Computed values

- Al(N(CH3)2)Br2* → Al(N(CH3)2)Br* + Br* on the Al-terminated Al3Ta(110) surface: optB88-vdW//rev-vdW-DF2 (remark: the same calculation in rev-vdW-DF2 missed its lab check) activation energy from the adsorbed reactant 0.52 eV, apparent activation barrier, referenced to the gas-phase reactant -2.31 eV
- reaction EtCpH* → (EtCp)* + H* on Al/Co-terminated CoAl(110), EtCpH: 1-ethylcyclopentadiene: RPBE//rev-vdW-DF2 activation energy from the adsorbed reactant 0.44 eV, apparent activation barrier, referenced to the gas-phase reactant 0.14 eV